DFT-r2SCAN predicts that a (110)-oriented surface of Co2VAl (No. 225) has an Ead of H using r²SCAN of -0.94 eV, an Ead of S using r²SCAN of -3.08 eV and a hydrogen adsorption energy minus sulfur adsorption energy with the r2SCAN meta-GGA functional of 2.14 eV.
DFT-r2SCAN gives a (10-10)-oriented surface of Gd2Ni3Si (No. 194) an Ead of H using r²SCAN of -1.11 eV, an E_ads of CH3 (r2SCAN) of -0.25 eV and a r²SCAN adsorption energy difference ΔE_H − ΔE_CH3 of -0.87 eV.
DFT-r2SCAN predicts that a (110)-oriented surface of Cs4Au (No. 65) has an Ead of H using r²SCAN of -0.179 eV, an E_ads of CO (r2SCAN) of -0.39 eV and a r²SCAN adsorption energy difference ΔE_H − ΔE_CO of 0.21 eV.
DFT-r2SCAN predicts that a (110)-oriented surface of beta-Mn-type Mo3Al2C has an Ead of H using r²SCAN of -0.90 eV, an Ead of S using r²SCAN of -2.66 eV and a hydrogen adsorption energy minus sulfur adsorption energy with the r2SCAN meta-GGA functional of 1.76 eV.
DFT-r2SCAN gives a (110)-oriented surface of SrMg8Ag4 (No. 139) an Ead of H using r²SCAN of -0.35 eV.
DFT-r2SCAN predicts that MgZrGa2 (No. 123) (remark: −0.34 eV on another face) has an Ead of H using r²SCAN of -0.54 eV.
DFT-r2SCAN gives the (011) surface of Mo4N3 (Imm2) an Ead of H using r²SCAN of -1.24 eV, an E_ads of OH (r2SCAN) of -1.831 eV and a r²SCAN adsorption energy difference ΔE_H − ΔE_OH of 0.59 eV.
DFT-r2SCAN gives a (11-20)-oriented surface of VAl5 (No. 182) an Ead of H using r²SCAN of -0.31 eV, an Ead of Cl using r²SCAN of -1.55 eV and a hydrogen adsorption energy minus chlorine adsorption energy with the r2SCAN meta-GGA functional of 1.24 eV.
DFT-r2SCAN predicts that a (201)-oriented surface of Hf2Ni2Pd (No. 127) has an Ead of H using r²SCAN of -0.83 eV, an Ead of S using r²SCAN of -2.93 eV and a hydrogen adsorption energy minus sulfur adsorption energy with the r2SCAN meta-GGA functional of 2.10 eV.
DFT-r2SCAN gives a (010)-oriented surface of Cu2GeTe3 (No. 44) (slab: large) an Ead of H using r²SCAN of 0.62 eV.
DFT-r2SCAN predicts that a (201)-oriented surface of Ni3O4 (No. 65) has an Ead of H using r²SCAN of -1.54 eV, an Ead of S using r²SCAN of 0.55 eV and a hydrogen adsorption energy minus sulfur adsorption energy with the r2SCAN meta-GGA functional of -2.09 eV.
DFT-r2SCAN gives a (001)-oriented surface of FeB-type ZrGe (slab: large) an Ead of H using r²SCAN of -0.15 eV.
DFT-r2SCAN gives CaCuAs (No. 194) (remark: −0.59 eV on another face) an Ead of H using r²SCAN of -0.88 eV.
DFT-r2SCAN gives the (31-2) surface of Ta5C4 (C2/m) (slab: large) an Ead of H using r²SCAN of -0.49 eV, an Ead of Cl using r²SCAN of -1.84 eV and a hydrogen adsorption energy minus chlorine adsorption energy with the r2SCAN meta-GGA functional of 1.35 eV.
DFT-r2SCAN gives a (31-2)-oriented surface of Zr5N4 (No. 12) (slab: large) an Ead of H using r²SCAN of -0.75 eV.
DFT-r2SCAN predicts that the (100) surface of Cu3TiS4 (P-43m) has an Ead of H using r²SCAN of -0.41 eV.
DFT-r2SCAN gives the (001) surface of Pd5InSe (P4/mmm) an Ead of H using r²SCAN of -0.81 eV, an E_ads of CO (r2SCAN) of -1.791 eV and a r²SCAN adsorption energy difference ΔE_H − ΔE_CO of 0.99 eV.
DFT-r2SCAN predicts that a (110)-oriented surface of Ti3Cu2O (No. 213) has an Ead of H using r²SCAN of -1.108 eV.
DFT-r2SCAN predicts that a (110)-oriented surface of AuSbTe (No. 15) has an Ead of H using r²SCAN of 0.51 eV, an E_ads of OOH (r2SCAN) of 4.304 eV and a r²SCAN adsorption energy difference ΔE_H − ΔE_OOH of -3.79 eV.
DFT-r2SCAN predicts that the (210) surface of ZrCuSi (Pnma) has an Ead of H using r²SCAN of -0.63 eV, an E_ads of CH3 (r2SCAN) of 0.36 eV and a r²SCAN adsorption energy difference ΔE_H − ΔE_CH3 of -0.99 eV.
DFT-r2SCAN gives a (100)-oriented surface of antiperovskite Co3CuN an Ead of H using r²SCAN of -0.89 eV, an Ead of S using r²SCAN of -2.855 eV and a hydrogen adsorption energy minus sulfur adsorption energy with the r2SCAN meta-GGA functional of 1.97 eV.
DFT-r2SCAN predicts that the (001) surface of Hf2MoTl (P4/mmm) has an Ead of H using r²SCAN of -0.88 eV, an Ead of N using r²SCAN of -2.98 eV and a hydrogen adsorption energy minus nitrogen adsorption energy with the r2SCAN meta-GGA functional of 2.09 eV.
DFT-r2SCAN gives Zr6ON2 (No. 136) (slab: large) an Ead of H using r²SCAN of -1.318 eV.
DFT-r2SCAN predicts that the (101) surface of Fe13Co3 (P4/mmm) has an Ead of H using r²SCAN of -0.77 eV, an Ead of N using r²SCAN of -1.28 eV and a hydrogen adsorption energy minus nitrogen adsorption energy with the r2SCAN meta-GGA functional of 0.51 eV.